Calculated properties

Within DFT (PBEsol), Cu at the Ni position (CuNi) in Co3NiSi8 (Pm-3m) (1 in 4) (remark: doubtful) is found to have a D(E) averaged from about 0.4 eV below to about 0.4 eV above EF of 0.276 states/eV per atom.
Within r2SCAN+rVV10, a neutral vacancy on the Te sublattice (VTe) (site 4 of 5) in AuSb2GaTe5 (P3m1) (36-atom cell) is found to have a D(E) averaged from about 0.4 eV below to about 0.4 eV above EF of 0.425 states/eV per atom.
Within r2SCAN meta-GGA, Zr at the W position (ZrW) in W2MoSi6 (Fmmm) (1 in 6) is found to have a D(E) averaged from about 0.4 eV below to about 0.4 eV above EF of 0.188 states/eV per atom.
Sb at the Se position (SbSe) (site 6 of 6) in SnPt3S2Se6 (P3m1) (1 in 24) was studied in r2SCAN meta-GGA, where its D(E) averaged from about 0.4 eV below to about 0.4 eV above EF equals 0.161 states/eV per atom.
Within BLYP, CuZnO2 (R3m) is found to have a D(E) averaged from about 0.4 eV below to about 0.4 eV above EF of 0.637 states/eV per atom.
Within DFT-LDA, Cl substituting for Te (site 1 of 3) in Hf2ZrSe3Te3 (P3m1) (16.7% Cl) is found to have a D(E) averaged from about 0.4 eV below to about 0.4 eV above EF of 0.292 states/eV per atom.
PtCuAl4 (R-3m) was studied in DFT (PBE), where its D(E) averaged from about 0.4 eV below to about 0.4 eV above EF equals 0.346 states/eV per atom.
Within DFT-LDA, a sheet of InFe3O4Cl4 (remark: not the ground state; doubtful) is found to have a D(E) averaged from about 0.4 eV below to about 0.4 eV above EF of 0.728 states/eV per atom and a spin polarization near EF of -33.58 %.
Within DFT (PBE), Al at the Si position (AlSi) (site 2 of 6) in Si3CGe2 (Cm) (1 in 18) is found to have a D(E) averaged from about 0.4 eV below to about 0.4 eV above EF of 0.090 states/eV per atom.
Within rev-vdW-DF2, C at the B position (CB) (site 2 of 3) in hP12-WB2 (P63/mmc) (12.5% C) is found to have a D(E) averaged from about 0.4 eV below to about 0.4 eV above EF of 0.398 states/eV per atom.
Au substituting for Pt in hcp Pt (P63/mmc) (1 in 36) was studied in r2SCAN meta-GGA (remark: doubtful), where its D(E) averaged from about 0.4 eV below to about 0.4 eV above EF equals 1.460 states/eV per atom.
ordered Hf0.5Zr0.5N (P3m1) was studied in MS2, where its D(E) averaged from about 0.4 eV below to about 0.4 eV above EF equals 0.321 states/eV per atom.